Formula  Space group  Case  Theory  Remark  ⁷Li isotropic hyperfine coupling constant [MHz]  Lithium-7 axial hyperfine parameter (A∥ − a_iso)/2 [MHz]  ⁷Li quadrupolar coupling constant C_Q [MHz]  net unpaired spin inside the atomic Voronoi polyhedron [electrons]
diamond cubic Si  Fd-3m  Pt on Si's site next to interstitial Li, charge -1, spin 1, about Cs symmetry, nucleus: Li with 1 Pt at 2.45 Å and 9 Si at 2.45 to 2.77 Å, part of the defect, 2.45 Å from the atom with the most spin  PBEsol on HSE06 geometries  the ground state is unsure; sensitive to the k-mesh  1.18  0.26  0.16  0.026
B1 MgO  -  boron substitutional on magnesium complexed with a lithium substitutional on magnesium (B(Mg)–Li(Mg)), charge +1, spin 1/2, about Cs symmetry, nucleus: Li with 6 O at 1.99 to 2.26 Å and 1 B at 2.44 Å, part of the defect, 3.85 Å from the atom with the most spin  r2SCAN on HSE06 geometries  HSE06, which gave the structure, may spread the hole too far  -0.13  0.34  -0.08  0.000